r²SCAN gives orthorhombic W3Si2Ge4 (Fmm2, #42) (remark: doubtful: it includes the strain energy of another functional's geometry) a mixing enthalpy with respect to I4/mmm WSi2 and I4/mmm WGe2 of 25.48 meV/atom.